Calculated properties

amorphous SiO2 film surface with an areal OH density of 4.1/nm², reaction [C4H10O3P]* + Mo(CO)6 → [C4H10O3P]Mo(CO)5* + CO at a full inhibitor layer of butylphosphonic acid (bound by BuPO3H2 + OH* → PC4H10O3* + H2O; 3.4 per nm²), less one molecule per cell,, cell footprint 1.45 nm², gas pressure set to 10 Pa by transition-state theory on HSE06-D3(BJ)//r2SCAN+rVV10 (remark: not checked against measurements; an unconfirmed saddle; one patch of a glass that a learned potential made; the separated products may be too high; the slab has a lower form; with estimated vibrations) -> log10 of the net rate per site in s⁻¹, ignoring competing reactions (150 °C) -5.5, log10 of the net rate per site in s⁻¹, ignoring competing reactions (250 °C) -4.5, log10 of the net rate per site in s⁻¹, ignoring competing reactions (350 °C) -3.8